{"compound": "BaMg2AsBi", "space_group": "Cm", "system": "ordering with Cm symmetry, 61% of pairs unlike", "method": "AM05", "calculated band gap [eV]": 0.80}
{"compound": "ordered HgGa0.5Al0.5Cl2", "space_group": "Cm", "method": "DD-r2SCANH", "calculated band gap [eV]": 1.62}
{"compound": "SrCd2Sn2 intermetallic", "space_group": "P21/m", "system": "constrained to the SrZn2Sn2 lattice", "method": "HSE06 hybrid DFT", "calculated band gap [eV]": 0.00}
{"compound": "La2NiS4 (lanthanum nickel sulfide)", "space_group": "Fmmm", "method": "HSE06 hybrid DFT", "remark": "doubtful: the k-points may have missed a band edge, or a crossing of bands", "calculated band gap [eV]": 1.66}
{"compound": "Ba2SrSn3O9", "space_group": "Cmmm", "method": "r2SCAN meta-GGA", "calculated band gap [eV]": 1.82}
{"compound": "CuAl2S3I", "space_group": "Cm", "method": "DD-RSH-CAM", "calculated band gap [eV]": 3.53}
{"compound": "scheelite-type SrZnF4", "method": "SCAN", "calculated band gap [eV]": 5.80}
{"compound": "TaCoTe2 (tantalum cobalt telluride)", "space_group": "P21/c", "system": "at 6 gigapascals", "method": "vdW-DF3-opt2", "calculated band gap [eV]": 0.00}